MS0 predicts that ordered AlP$_{0.6}$Sb$_{0.4}$ [R3m] has a heat of formation of -0.5 eV atom⁻¹.